Simulation summary

With optB86b-vdW, we obtain for InSc6N7 [R-3m, rhombohedral] (remark: doubtful: it includes the strain energy of another functional's geometry) a formation enthalpy of -1.82 eV atom⁻¹.